Calculations on 2H-WSe$_{2}$:Ta (P63/mmc, [Ta] = 5.0×10²⁰ cm⁻³, 3.12% of W sites) (bulk layered material, ordered neutral dopants, lattice constants fixed at pristine r2SCAN+rVV10 values, SOC neglected) with TASK on r2SCAN+rVV10 geometries (remark: the same calculation in HSE06 missed its lab check; the sampled k-points may miss some valleys) yield an optical effective mass (undoped host with as many holes in jellium) of 0.837 m_e and a unscreened plasma energy (undoped host with as many holes in jellium) of 0.911 eV. Calculations on a Si atom (bonded to 3 O at 1.62 to 1.67 Å and 1 Si at 2.51 Å; 1.4 Å from the defect's centre; 2.4 Å into the amorphous SiO2 from the Si/SiO2 interface at the channel's upper face) at an O vacancy (charge 0; 2.2 Å into the amorphous SiO2 from the Si/SiO2 interface at the channel's upper face) in a stack of Hf$_{0.5}$Zr$_{0.5}$O$_{2}$/SiO$_{2}$/Si(001) with HSE06 (remark: one small model of the interface) yield an intrinsic-atomic-orbital (IAO) charge of Si (ground state) of 1.38 e.